Li2SiTeO6 (R3) / diffusion Monte Carlo on cohesion (with LDA's fixed nodes) / cohesive energy by diffusion Monte Carlo: 4.67 eV per atom